Calculated properties

amorphous InGaZnO4 (cooled at 3 K/ps), O atom (bonded to 1 In and 2 Ga; to 2 In and 1 Ga without the defect; 2.90 Å from the defect) at an O vacancy holding one H (charge +1; as H on metal; the missing O was bonded to 1 Ga and 2 Zn; nearest metals Ga at 1.5 Å, Zn at 2.0 Å, Zn at 2.6 Å, Ga at 2.9 Å and Ga at 2.9 Å) by LAK on r2SCAN geometries (remark: such values missed their lab check; a learned potential made the glass; includes a lasting rearrangement of the glass; the sign means little, as η is near 1) -> quadrupole coupling C_Q of ¹⁷O -3.82 MHz
amorphous In-Ga-Zn oxide (In:Ga:Zn = 1:1:4), O atom (neighbours Ga at 1.87 Å (which has 4 O), Zn at 1.98 Å (3 O), Zn at 2.01 Å (5 O), Zn at 2.15 Å (4 O); 2.55 Å from the defect) at an O vacancy holding one H (charge +1; as H on metal; the missing O was bonded to 1 In and 3 Zn; nearest metals Zn at 1.9 Å, Zn at 1.9 Å, Zn at 1.9 Å, In at 2.4 Å and Zn at 3.4 Å) by HSE06 on r2SCAN geometries (remark: such values missed their lab check; a learned potential made the glass; the sign means little, as η is near 1) -> quadrupole coupling C_Q of ¹⁷O -3.67 MHz, field-gradient asymmetry η 0.93
amorphous In-Ga-Zn oxide (In:Ga:Zn = 5:1:6), O atom (bonded to 2 In, 1 Ga and 1 Zn; 2.98 Å from the defect) at an O vacancy (charge +2; the missing O was bonded to 2 In and 2 Zn; nearest metals Zn at 1.9 Å, In at 2.2 Å, In at 2.3 Å, Zn at 2.6 Å and Ga at 3.2 Å) by DFT-r2SCAN (remark: such values missed their lab check; a learned potential made the glass) -> quadrupole coupling C_Q of ¹⁷O 3.60 MHz, field-gradient asymmetry η 0.27
non-crystalline In–Ga–Zn oxide with [In]:[Ga]:[Zn] = 2:1:1, O atom (bonded to 3 In and 1 Ga; 2.90 Å from the defect) at interstitial H (charge +1; as a hydroxyl; nearest metals Zn at 2.3 Å, In at 2.6 Å, In at 2.7 Å, In at 2.9 Å and In at 2.9 Å) by LAK on r2SCAN geometries (remark: such values missed their lab check; a learned potential made the glass) -> quadrupole coupling C_Q of ¹⁷O -1.89 MHz